First-principles data

KSbSe2 (space group P2/c), (001) surface, 12.5 Å film by r2SCAN meta-GGA → electron affinity 3.64 eV
TaWS2Se2 (space group P-6m2), neutral V_W, 24-site supercell, all Δμ = 0 relative to the elemental phases by DFT-LDA (remark: doubtful: it includes the strain energy of another functional's geometry) → formation energy 6.20 eV
In4PSb3 (space group Pmm2) by SCAN (remark: doubtful: it includes the strain energy of another functional's geometry) → formation energy -0.19 eV per atom
(001)-oriented Al2Ge2O7 surface (space group C2/c), slab thickness = 4.6 Å by GGA-PBEsol → ionization energy 6.62 eV
LaIrSi3 (space group I4mm) by GGA-PBE → formation energy -0.85 eV per atom
spinel CdGa2O4 (space group Fd-3m) by GGA-PBEsol → formation energy -1.74 eV per atom; vs expt.: formation enthalpy = -1355 kJ/mol (298 K)
TaSSe (space group P6_3mc), free-standing 2D crystal, thickness of 3 layers by vdW-DF-C09 (remark: doubtful) → work function 5.83 eV
Ru-Ni-Al compound RuNiAl2 (space group P4/mmm), (110) facet, slab thickness = 10.5 Å by r2SCAN meta-GGA → surface energy 2.15 J/m²